AuPTe (Cm), uniaxial [010] strain of +2.4%
functional: PBEsol
remark: doubtful
⟨vF⟩: 6.448 10⁵ m/s

Ca2In6SiGe (Amm2)
functional: PET-OMat-S (machine-learned potential)
volume per atom: 27 Å³/atom

TaMoCo3Cu (R3m)
functional: PBEsol
electronic DOS in a window of about ±0.2 eV centered on the Fermi energy: 1.423 states/eV per atom
DOS spin polarization near EF: 2.82 %
maximum local spin moment: 0.175 Bohr magnetons

Cs2AuBi (Cmcm), (001)-plane biaxial strain: +3%, cell clamped out of plane
functional: r²SCAN
theoretical minimum direct energy gap: 1.007 eV

Li2AuTaSe2S2 (Fmm2)
functional: GW (G0W0@HSE06)
theoretical band gap: 1.8 eV

Rh3Co4Ru (Cm)
functional: r²SCAN
remark: doubtful
formation energy per atom: 0.1 eV per atom

MgZn4STe4 (I-4m2)
functional: LDA
theoretical band gap: 1.2 eV

Sc3CuPt (P2/m)
functional: r²SCAN
theoretical band gap: 0.0 eV